When SiMe3(OEt) adsorbed on Co(0001), with a full layer of H in fcc hollows (coverage 1.19 per nm², intact) is calculated with r2SCAN+rVV10 (remark: not checked against measurements), the ΔE_ads (negative means binding) is -0.57 eV.
We ran r2SCAN on r2SCAN+rVV10 geometries on a C atom (bonded to H and 2 C; one of 3 alike) of intact adsorbed pyridine on uncovered (111) face of aluminum (0.91 nm⁻² coverage) (remark: a charge-transfer final state, so the main line may lie higher) and found that its Bader charge on core-ionised C, counting the hole's positive charge is -1.26 e and its extra electrons in the adsorbate's Bader volumes with the core hole relative to the ground state (overestimate of charge transfer) is 0.98.
We ran DFT-r2SCAN on a V_O in a stack of (010) m-HfO₂ between W(110) electrodes (4.2 angstrom from the electrode's outer atomic plane at interface no. 1, inside monoclinic HfO₂, bonding partners 3 Hf, 9.4×10¹³ per square centimetre) (remark: one site in one model) and found that its Bader electrons gained by the electrode from the defect is 0.00 and its nearest Hf-Hf distance spanning the vacancy is 3.32 angstrom.
We ran DFT-r2SCAN on an O atom (bonded to 2 Ga and 1 Zn; 3.29 Å from the defect) at an O vacancy (charge 0; the missing O was bonded to 2 Ga and 1 Zn; nearest metals Ga at 2.3 Å, Zn at 2.7 Å, Ga at 3.1 Å, Ga at 3.2 Å and Zn at 3.5 Å) in amorphous-phase InGaZnO₄ (remark: such values missed their lab check; a learned potential made the glass; includes a lasting rearrangement of the glass) and found that its nuclear quadrupole coupling constant C_Q of ¹⁷O is 5.86 MHz and its EFG asymmetry parameter η is 0.35.
We ran r2SCAN+rVV10 on a single Mo adatom on Ta(110) with Sn in a quarter of its top layer (remark: the added element's arrangement is assumed) and found that its minimum adatom–Ta distance in the ground-state adsorption geometry is 2.39 angstrom, its vertical adatom height in the most favourable adsorption site, referenced to the clean surface's outermost atom is 1.10 angstrom, its Bader charge at the preferred adsorption site is -0.43 e and its adatom local spin magnetic moment, magnitude, by Hirshfeld analysis at the energetically most favorable site is 0.00 μ_B.
We ran scalar-relativistic r2SCAN on the P + Mn system (two neutral atoms in free space) (lowest electronic state found, unrestricted calculation) and found that its expectation value of the S² operator with the atoms 1.8 Å apart is 6.42 and its expectation value of the S² operator with the atoms 2 Å apart is 6.74.
We ran ωB97M-V//ωB97X-D3(BJ) on the gas-phase dissociation SiH2=NH⁺ → SiH2N + H⁺ (parent molecule: silanimine) (remark: not checked against measurements) and found that its D(0 K) is 8.98 eV.
When the reaction SiMe2(NMe2)2 → SiMe2(NMe2)* + NMe2* (dissociative adsorption) on TiN(100) clean surface (surface supercell of 1.16 nm²) is calculated with rev-vdW-DF2//r2SCAN+rVV10 (remark: not checked against measurements; its electronic state is in doubt), the pre-reaction adsorption energy, negative when bound is -1.17 eV.
We ran r2SCAN-D4//ωB97X-D3(BJ) on the gas-phase reaction MoF6 + SiH(NH2)3 → MoHF5 + SiF(NH2)3 (second reactant: a molecular model of a hydride on nitride; surface modeled: silicon nitride) (remark: not checked against measurements) and found that its activation enthalpy ΔH‡ at 298 K for the singlet pathway from isolated reactants is 19.3 kJ mol⁻¹.
We ran LAK + Landauer transport on the asymmetric 40.5° grain boundary (5 -14 3)/(-5 -13 6) (Σ23) in CsCl-type OsAl (remark: the same calculation in r2SCAN missed its lab check on pure metals' clean boundaries; a lower structure may exist; a form of nearly equal energy has another resistance) and found that its RA is 1.51 fΩ m², its R̄ (incident from (5 1̄4 3) grain) is 66.2 %, its R̄ (incident from (5̄ 1̄3 6) grain) is 66.8 % and its Landauer conductance per unit area is 0.4418 ×10¹⁵ S/m².
When an Ag interstitial defect (Agᵢ) in alpha-Si₃N₄ (at the chemical-potential limit giving the lowest formation energy, Δμ(Ag) = 0 eV (elemental reference)) is calculated with r2SCAN with HSE06 band edges (remark: a lower state may be missing; an unsure finite-size correction; not checked against measurements), the E_f(q = -4, E_F = E_VBM) is 26.72 eV and the E_f(q = -5, E_F = E_VBM) is 32.97 eV.
When an O atom (bonded to 4 In; 3.19 Å from the defect) at an O vacancy (charge +2; the missing O was bonded to 4 In; nearest metals In at 2.1 Å, In at 2.2 Å, In at 2.5 Å, In at 2.7 Å and Ga at 3.7 Å) in amorphous InGaO_x (In/Ga = 1/1) is calculated with HSE06 on r2SCAN geometries (remark: such values missed their lab check; a learned potential made the glass), the nuclear quadrupole coupling constant C_Q of ¹⁷O is 4.01 MHz.
When Al(C₂H₅)₃F(ads) → Al(C₂H₅)₃(ads) + F(ads) on Al-terminated γ-TiAl(110) is calculated with rev-vdW-DF2 (remark: the surface itself rearranges; DFT didn't follow the whole path), the breaking Al-F bond distance at the TS is 2.05 angstrom, the magnitude of the imaginary vibrational wavenumber at the saddle point, slab kept rigid is 62 cm⁻¹, the net atomic Bader charges summed over the adsorbate in the transition state is -1.14 e and the zero-point energy correction to the forward activation energy is 0.01 eV.
When the addition reaction RuOF₄ + HCl → Ru(OH)ClF₄ in the gas phase is calculated with ωB97M-V//ωB97X-D3(BJ) (remark: not checked against measurements; spin-contaminated), the 298 K activation enthalpy for the triplet channel measured from the separated-reactant asymptote is 122.7 kJ mol⁻¹.
When TiO₂ in the rutile structure with La on 2 of the Ti sites and 1 O site left vacant in 8 formula units (lowest-energy arrangement considered, -2% biaxial epitaxial strain, (001) film, SG P1) is calculated with DD-PBE0 on r2SCAN+rVV10 geometries (remark: not checked against measurements; the rutile cell is partly reconstructed), the calculated band gap E_g is 4.62 eV.
We ran DFT-r2SCAN on interstitial O₂ in amorphous In-Zn-O (In:Zn = 1:3) (charge 0, as a triplet O2 molecule, with O bonded to Zn at 2.36 Å, and O bonded to Zn at 2.31 Å) (remark: a learned potential made the glass) and found that its bond length d(O-O) is 1.229 angstrom, its highest harmonic vibrational frequency of the defect atoms (host fixed) is 1377 cm⁻¹ and its mean q_Bader of that O is -0.14 e.
We ran r2SCAN on r2SCAN+rVV10 geometries on a free-standing fluorite (Fm-3m) CeO₂(111) slab with 5 cation layers (zero adsorbate coverage) (remark: not checked against measurements) and found that its surface energy per unit area (mean of both faces) is 0.84 J m-2, its energy relative to the bulk cubic (fluorite, Fm-3m) phase is 268.3 meV per cation and its magnitude of the vacuum potential step across the slab is 0.01 eV.
When a Cl atom (in Cl4Mo; bonded to Mo) of the adsorbed product of the step O-H* + MoCl5 → O-MoCl4* + HCl on hydroxylated (1̄11) face of monoclinic-phase HfO₂ bearing 2.3 terminal and 2.3 bridging OH groups per square nanometer (0.76 nm⁻² coverage) is calculated with r2SCAN+rVV10 (remark: the product may have lower forms), the r(Cl-Mo) is 2.29 angstrom and the height above the topmost non-hydrogen atom of the adsorbate-free surface is 3.2 angstrom.
When gaseous CoCp2 (name: bis(cyclopentadienyl)cobalt) is calculated with binary-encounter-Bethe (BEB) theory on Hartree-Fock orbitals with an ωB97M-V threshold (remark: not checked against measurements; its ionization threshold is unsure; Hartree-Fock's electronic state may differ from DFT's; a ground state's spin is unsure), the total ionization cross section at an incident electron energy of 50 eV is 22.1 Å², the total ionization cross section at an incident electron energy of 70 eV is 23.7 Å², the total ionization cross section at an incident electron energy of 100 eV is 23.4 Å², the total ionization cross section at an incident electron energy of 200 eV is 19.2 Å², the total ionization cross section at an incident electron energy of 500 eV is 11.6 Å² and the total ionization cross section at an incident electron energy of 1000 eV is 7.18 Å².
We ran PBE0-D3(BJ) on gaseous [Mg(OtBu)2]2 and found that its min. d(Mg-O) (central atom–ligand) is 1.775 angstrom, its longest magnesium-oxygen distance from centre to ligand is 1.936 angstrom, its intrinsic atomic orbital charge on the central Mg is 1.69 e, its central-atom Mg charge from Bader charge analysis is 1.75 e and its separation of the two central atoms is 2.855 angstrom.
When an O atom (bonded to 1 In, 1 Ga and 1 Zn; 1.78 Å from the defect) at interstitial H (charge -1; as a hydroxyl; nearest metals Ga at 2.4 Å, In at 2.7 Å, In at 2.8 Å, Ga at 3.1 Å and Zn at 3.4 Å) in amorphous In-Ga-Zn oxide (In:Ga:Zn = 1:3:2) is calculated with LAK on r2SCAN geometries (remark: such values missed their lab check; a learned potential made the glass; metals trap two of the electrons, and in HSE06 such forms are almost never as stable as charge +1; the sign means little, as η is near 1), the nuclear quadrupole coupling constant C_Q of ¹⁷O is 2.81 MHz.
We ran DFT-PBEsol on the band of the bend of CH bonded to three C (mixed with the motion of the slab's own bonds; 8 modes per cell) at the reacting site before the step C-H* + SiMe3(NMe2) → C-SiMe3* + HNMe2 on diamond (111) slab with every top-layer C capped by a single H (simulation cell of 0.9 nm²) (remark: not checked against measurements) and found that its infrared band strength per cell for out-of-plane polarisation is 0.0 km/mol.
We ran HSE06 on r2SCAN geometries on an O atom (neighbours Ga at 1.87 Å (which has 4 O), Ga at 1.92 Å (5 O), Ga at 1.99 Å (6 O); 2.27 Å from the defect) at an O vacancy holding one H (charge 0; as H on metal; the missing O was bonded to 4 Ga; nearest metals Ga at 1.6 Å, Ga at 2.0 Å, Ga at 2.2 Å, Ga at 2.2 Å and Ga at 3.3 Å) in amorphous-phase Ga₂O₃ (remark: not checked against measurements; a learned potential made the glass; it may ionize in a larger cell; this form is never the stable one in HSE06) and found that its one-third of the trace of the ¹⁷O hyperfine tensor is -38.5 MHz, its ¹⁷O hyperfine principal value (smallest in magnitude) is -29.6 MHz, its ¹⁷O hyperfine coupling A_yy (intermediate-magnitude principal value) is -30.1 MHz and its largest-magnitude principal value of the ¹⁷O hyperfine tensor is -55.9 MHz.
We ran ωB97M-V/C-PCM//B3LYP-D4 on the reaction in water in which the HO₂⁻ anion oxidizes the Ge–H bond of the Ge cluster model Ge(GeH₃)(OH)₂-H (concerted oxidation pathway, an alternative to the lowest one located, 3 additional explicit waters, etchant concentration 1 mol/L) (remark: this method missed its lab check; probably too high, as this functional overestimates saddles with a long O-O bond; ωB97M-V's barriers for Ge and SiGe are far above those from measured etch rates) and found that its overall free-energy barrier ΔG‡ (25 °C, largest climb from the reactants or any earlier minimum) is 124.8 kJ mol⁻¹.
When F-substituted RuAl(110) (one Al replaced in the terminating Al/Ru plane) (F moves off-site on relaxation) is calculated with BEEF-vdW on rescaled rev-vdW-DF2 geometries (remark: the same calculation in rev-vdW-DF2 missed its lab check on pure metals), the energy to replace one aluminum atom with fluorine, referred to gaseous HF less half a molecule of H₂ and to solid aluminum is 1.98 eV and the energy change on moving the impurity to this site from an equivalent site 4.2 Å below the surface is -3.75 eV.
When the Pt(CO)₂ + Br channel of gas-phase PtBr(CO)₂ dissociation is calculated with CCSD(T)//ωB97X-D3(BJ) (remark: not checked against measurements), the D_0 is 1.51 eV.
When a Sn-for-C substitution (Sn_C) in monoclinic B₄C (space group Cm) (Wyckoff 2a site, 6-fold coordinated by B, mean neighbour distance 1.74 Å) is calculated with DD-RSH-CAM, the d_NN(Sn–B) at q = +1 is 1.92 angstrom, the distance of the Sn atom from the lattice site, charge +1 is 0.38 angstrom, the d_NN(Sn–B) at q = 0 is 1.93 angstrom, the distance of the Sn atom from the lattice site, charge 0 is 0.33 angstrom, the d_NN(Sn–B) at q = -2 is 1.98 angstrom and the distance of the Sn atom from the lattice site, charge -2 is 0.45 angstrom.
We ran DFT-r2SCAN on a Zn atom (bonded to 3 O; to 4 O without the defect; 2.41 Å from the defect) at an O vacancy holding one H (charge +1; as H on metal; the missing O was bonded to 1 In, 1 Ga and 2 Zn; nearest metals Ga at 1.8 Å, Zn at 2.0 Å, Zn at 2.4 Å, In at 2.6 Å and Zn at 3.5 Å) in amorphous mixed oxide of indium, gallium and zinc in the atomic proportions 2:1:3 (remark: such values missed their lab check; a learned potential made the glass) and found that its ⁶⁷Zn quadrupolar coupling constant C_Q is 52.5 MHz and its EFG asymmetry parameter η is 0.26.
We ran r2SCAN on HSE06 geometries on a W interstitial defect (Wᵢ) in 4H-SiC (4H phase, +3 charge state, spin-1/2 state, near-Cs symmetry) and found that its total carbon spin population is 0.45 electrons, its total silicon spin population is 0.15 electrons and its total tungsten spin population is 0.39 electrons.
When the reaction 1/2 O2(g) → O(surface) on initially clean Rh(100) after adsorption of 27.9 O atoms per nm² (cell area 1.15 nm²) is calculated with r2SCAN+rVV10 (remark: this method missed its lab check; a rebuilt layer, which a real surface needn't reach; its electronic state is in doubt), the mean differential reaction energy over the range from zero to this coverage is -1.59 eV and the mean energy change of the reaction on going from 20.9 nm⁻² to this coverage is -1.62 eV.
We ran ωB97M-V/SMD//B3LYP-D4 with 12 explicit outer waters on the aqueous ligand substitution [FeF₃(H₂O)₃] + F⁻ → [FeF₄(H₂O)₂]⁻ + H₂O (remark: this method missed its lab check; the method's mean absolute error on like measurements is 1.8 log units) and found that its log₁₀ K_bind (25 °C) is 2.2 and its standard Gibbs energy of reaction (Δ_rG°) at 25 °C is -12.8 kJ mol⁻¹.
We ran r2SCAN+rVV10 on a Si dangling bond (backed by two Si and one Ge, a model of the Pb1 centre) near the interface of SiO₂ on strained Si₀.₇₅Ge₀.₂₅(001), lattice-matched in-plane to Si (1.0 Å into the Si0.75Ge0.25 from interface 1, total charge 0, reaction: Si• + HCl → Si-Cl + H) (remark: one path at one site in one model; not checked against measurements) and found that its ΔE_rxn is 1.31 eV.